Simulation summary

Q: What does r2SCAN give for Cu2La2Tl (P4/mbm)?
A: The formation energy is -0.31 eV/atom.

Task: estimate the AMSET without the carriers' screening of phonons (r2SCAN's bands fitted to HSE06's, with spin-orbit coupling) result for Ca6Sn2NF (Fm-3m).
Answer: mobility of electrons at 600 K by AMSET 124 cm²/(V s), peak power factor with electrons at 600 K by AMSET 14.5 μW/(cm K²), Seebeck coefficient with 10¹⁹ electrons per cm³ at 600 K by AMSET -255 μV/K, peak figure of merit with electrons at 600 K for an assumed lattice 0.58, mobility of electrons at 600 K by AMSET along the second-best axis 124 cm²/(V s) and rate at which polar phonons scatter electrons in the pure crystal at 600 K 73.5 per ps

Task: estimate the r2SCAN result for the (001) surface of ScPt2 (I41/amd).
Answer: work function 4.48 eV

Q: What does r2SCAN+rVV10 give for Mo2O8RbSc (P-3m1)?
A: The formation energy is -2.59 eV/atom.

Task: estimate the r2SCAN result for IrO12Y6 (R-3) (remark: the magnetic order is undecided).
Answer: largest atomic moment 1.24 μB, magnetisation 0.14 T and lead of parallel spins over the best other order -2 meV per magnetic atom

Q: What does r2SCAN give for TbCuOSe (P4/nmm)?
A: The shear modulus is 41 GPa and the Young's modulus is 106 GPa.

Task: estimate the r2SCAN result for Fe8Ir (I4/mmm).
Answer: density 9.67 g/cm³, energy above competing phases 6 meV/atom, cohesive energy 5.02 eV/atom and states at Fermi level 0.67 per eV per atom

Q: What does r2SCAN give for C3Er2Mn2 (C2/m)?
A: The shear modulus is 81 GPa and the Young's modulus is 205 GPa.